Calculated properties

r²SCAN gives monoclinic LiHfZrN3 (space group No. 12) a formation energy referenced to the P-3m1 phases of LiHf2N3 and LiZr2N3 of 1.488 meV atom⁻¹.